BN, atomically thin sheet
functional: PBEsol
electron affinity: 1.25 eV